compound & system & functional & remark & passivation reaction energy (negative if exothermic) exchanging atoms with double hcp La, hcp Hf and hcp Zr (Fermi level at mid-gap of orthorhombic Hf0.5Zr0.5O2) [eV] \\
\hline
O vacancy with 2 La in place of Hf and Zr beside it near the interface of orthorhombic Hf0.5Zr0.5O2(100) on amorphous Al2O3 & 0.0 angstroms inside the Al2O3 (amorphous) from interface 1 & DFT-r2SCAN & one site in one model; a lower structure may be missing; not checked against measurements & 2.11 \\